Calculated properties

formula  space group  experiment  functional  result
β-cuprous mercuric iodide  I-42m  density = 6.116 g/cm³ (tetragonal (red))  r2SCAN+rVV10  crystallographic density Dx 6.18 g/cc; energy above the lowest-energy combination of other phases 5 meV/atom; E_coh 2.36 eV per atom
tetragonal Co7Ni  P4/nmm  -  r²SCAN  crystallographic density Dx 9.07 g/cc; energy above the lowest-energy combination of other phases 12 meV/atom; E_coh 4.72 eV per atom; DOS(EF) 0.68 per eV per atom
Cs2Zn2(SO4)3  P1  -  r²SCAN  crystallographic density Dx 3.18 g/cc; energy above the lowest-energy combination of other phases 38 meV/atom; E_coh 4.22 eV per atom
Li4NiCr3O8  C2/m  -  r²SCAN  crystallographic density Dx 4.47 g/cc; energy above the lowest-energy combination of other phases 4 meV/atom; E_coh 4.97 eV per atom; DOS(EF) 0.14 per eV per atom
BaCu2TiS4  P2  -  r2SCAN+rVV10  crystallographic density Dx 3.90 g/cc; energy above the lowest-energy combination of other phases 15 meV/atom; E_coh 4.82 eV per atom
tetragonal Ti3TaRe2Pd2  P4/nmm  -  PBE  crystallographic density Dx 11.92 g/cc; energy above the lowest-energy combination of other phases 16 meV/atom; E_coh 6.36 eV per atom; DOS(EF) 0.83 per eV per atom
CsTi4Hg4  Cmmm  -  r²SCAN  crystallographic density Dx 8.25 g/cc; energy above the lowest-energy combination of other phases 175 meV/atom; E_coh 2.38 eV per atom; DOS(EF) 0.83 per eV per atom
tetragonal trilithium arsenate (Li3AsO4)  I-42m  Li3AsO4 (orthorhombic, Pnma): density = 3.07 g/cm³  PBE  crystallographic density Dx 3.07 g/cc; E_coh 4.45 eV per atom
tetragonal HfNb6C  I4/mmm  -  r2SCAN+rVV10  crystallographic density Dx 9.23 g/cc; energy above the lowest-energy combination of other phases 59 meV/atom; E_coh 7.10 eV per atom; DOS(EF) 0.98 per eV per atom
tetragonal PtAl  I4/m  PtAl (P213): density = 12.8 g/cm³ (X-ray)  r²SCAN  crystallographic density Dx 11.15 g/cc; E_coh 5.43 eV per atom; DOS(EF) 0.264 per eV per atom
rhombohedral GdBiAl2O6  R3  -  r²SCAN  crystallographic density Dx 8.09 g/cc; energy above the lowest-energy combination of other phases 48 meV/atom; E_coh 5.95 eV per atom
tetragonal HfZrC2  P4/mmm  -  r²SCAN  crystallographic density Dx 9.54 g/cc; energy above the lowest-energy combination of other phases 5 meV/atom; E_coh 7.86 eV per atom; DOS(EF) 0.12 per eV per atom